{"formula": "NaTeO2F", "sg": "Pnma", "case": "temperature: 300", "xc": "Boltzmann equation in PET-MAD, on a structure that the potential relaxed and DFT didn't", "mean lattice thermal conductivity at 300 K by the Boltzmann equation in a learned potential [W/(m K)]": 1.11, "lattice thermal conductivity in its best direction at 300 K by the Boltzmann equation in a learned potential [W/(m K)]": 1.16, "lattice thermal conductivity in its worst direction at 300 K by the Boltzmann equation in a learned potential [W/(m K)]": 1.07, "ratio of the best direction's lattice thermal conductivity to the worst's at 300 K by the Boltzmann equation in a learned potential": 1.08, "mean lattice thermal conductivity with one isotope of each element at 300 K by the Boltzmann equation in a learned potential [W/(m K)]": 1.11, "mean width of the phonons, as a share of their frequency, at 300 K by the Boltzmann equation in a learned potential [%]": 7.0}
{"formula": "ScZr2O5Br", "sg": "Pmmn", "xc": "r2SCAN, of the electrons alone, at long wavelengths", "birefringence": 0.165, "refractive index": 2.121}